Calculated properties

tetragonal Nb2VCN2 (I4mm, no. 107) by r2SCAN => E_form -1.0 eV/atom